tetragonal Al1 Ge1 Zr4 [I422, No. 97], (111) surface plane by r2SCAN meta-GGA => γ_surf 2.0 J m⁻²